| Crystal | Theory | Remark | Thermochemical threshold energy at 0 K [eV] |
|---|---|---|---|
| Cl⁻ formation from gaseous MoF₂Cl by electron-induced ion-pair dissociation, leaving MoF₂⁺ | CCSD(T)//ωB97X-D3(BJ) | not checked against measurements | 9.44 |